AgAuBi8 in C222 by MACE-MPA-0 (machine-learned potential) -> ΔH$_{f}$ 0.04 eV atom⁻¹
zirconium niobium tungsten nitride (Zr2NbWN4) in C2/m, monoclinic by SevenNet-l3i5 (machine-learned potential) -> ΔH$_{f}$ -1.04 eV atom⁻¹
NbNi in P4/mmm, tetragonal by LDA -> ΔH$_{f}$ -0.17 eV atom⁻¹ [lab value: NbNi (phase not stated): formation enthalpy -45.2 kJ/mol, or -0.234 eV/atom]
SnSeS in P4/mbm, tetragonal by GGA-PBEsol -> ΔH$_{f}$ -0.25 eV atom⁻¹
Cd$_{5}$BeS$_{3}$Te$_{3}$ in Cm, monoclinic by GGA-PBEsol -> ΔH$_{f}$ -0.50 eV atom⁻¹
H$_{4}$MnSb$_{3}$NS$_{6}$ in R3, rhombohedral by r²SCAN -> ΔH$_{f}$ -0.43 eV atom⁻¹
MgLaYO4 in Aem2 by GGA-PBEsol -> ΔH$_{f}$ -3.28 eV atom⁻¹
TiAgCu$_{2}$ in Pmm2, orthorhombic by HSE (remark: doubtful: it includes the strain energy of another functional's geometry) -> ΔH$_{f}$ 0.15 eV atom⁻¹